{"compound": "Ba2CoB2O6 (100)", "space_group": "C2/m", "system": "12.5 Å film", "method": "PBEsol+U", "remark": "not the ground state", "net spin moment [μB per atom]": 0.27}
{"compound": "Mg14NbCu", "space_group": "P-6m2", "system": "neutral Mg vacancy (next to 2 Cu and 10 Mg), 48-atom cell, from the pure elements", "method": "HSE06", "remark": "doubtful: it includes the strain energy of another functional's geometry", "formation energy [eV]": 0.70}
{"compound": "SrPd2InSn", "system": "(100) film, about 9 Å thick (on the ordered crystal's own axes)", "method": "vdW-DF2", "density of states N(E) averaged over approximately EF ± 0.2 eV [states/eV per atom]": 0.623}
{"compound": "SrLaAsSe", "space_group": "R3m", "system": "phosphorus-for-selenium substitution, 1 in 7", "method": "BLYP", "remark": "doubtful", "total magnetic moment per cell [μ_B]": 0.253, "max. atomic spin moment ms [μ_B]": 0.072}
{"compound": "TaPt", "space_group": "P4/nmm", "system": "cobalt-for-platinum substitution, 1 in 16", "method": "PET-OMat-S (machine-learned potential)", "substitution energy E_sub [eV]": 1.15}
{"compound": "MgAg2GeS4", "space_group": "Pmn21", "system": "antimony-for-germanium substitution, 1 in 4", "method": "OFR2", "calculated maximum bandgap in the neighbourhood of the Fermi energy [eV]": 0.575, "calculated HOMO-LUMO energy gap ΔEHL [eV]": 0.072}
{"compound": "thortveitite-type scandium disilicate", "system": "niobium-for-scandium substitution, 1 in 6", "method": "MS0", "remark": "doubtful: it includes the strain energy of another functional's geometry", "substitution energy E_sub [eV]": 4.77}
{"compound": "Cu2HgGeSe2Te2 (110)", "space_group": "Fmm2", "system": "6.0 Å film", "method": "r2SCAN+SOC", "ionisation energy [eV]": 5.29}
{"compound": "HfVGe", "space_group": "P4/nmm", "system": "(001) surface, 14.4 Å film", "method": "r2SCAN+SOC", "E_vac − EF [eV]": 2.83}
{"compound": "Sc3Pt2Al (100)", "space_group": "Immm", "system": "5.3 Å film", "method": "HISS+SOC", "E_vac − EF [eV]": 3.64}
{"compound": "Zr3Ir2NiZn2Ga", "space_group": "Cm", "system": "Sc substituting for Zr (site 1 of 2), 1 in 9", "method": "MACE-MPA-0 (machine-learned potential)", "substitution energy E_sub [eV]": -0.07}
{"compound": "Ti3Ge (010)", "space_group": "Cmcm", "system": "9.1 Å film", "method": "r2SCAN", "surface formation energy [J/m2]": 1.84}